compound & space group & system & theory & result & experimental value \\
\hline
TiTaWRu & P4mm & neutral Ti vacancy, 32-atom cell, from the pure elements & r²SCAN & E$_{form}$ 4.81 eV & - \\
(101)-oriented SmCo₂Si₂ surface & I4/mmm & 7.2 Å film & SOGGA & theoretical band-gap energy 0.00 eV & - \\
CrTe$_{2}$I & No. 12 & nanosheet, 2-layer & rVV10 & net magnetization 0.75 Bohr magnetons per atom & - \\
Ga$_{7}$Cu$_{5}$Sc & No. 8 & Al$_\text{Ga}$ (next to 4 Cu, 9 Ga and 1 Sc), substitution level 1/14 & PET-MAD-S 1.6 (machine-learned potential) & substitution energy E$_{sub}$ -0.11 eV & - \\
Ti5NbIr6 & Immm & (010) surface, 10.5 Å film & r²SCAN+SOC & density of states within about 0.2 eV of the Fermi energy 0.557 states/eV per atom & - \\
GaS & No. 12 & - & HSE06+D3(BJ) & theoretical widest gap in the density of states around E$_{F}$ 2.751 eV; theoretical ε(lowest unoccupied) − ε(highest occupied) 2.751 eV & GaS (P63/mmc): band gap 2.5 eV \\
ordered PdSe$_{0.5}$S$_{1.5}$ & No. 7 & V$_\text{Pd}^{×}$ (site 2 of 2), 24-atom supercell, referenced to the pure elements & optB88-vdW & E$_{form}$ 1.44 eV & - \\
GeSi$_{11}$ & No. 42 & - & r²SCAN & unit-cell edge length a 3.857 Å; b lattice parameter 9.425 Å; c lattice constant 28.37 Å & - \\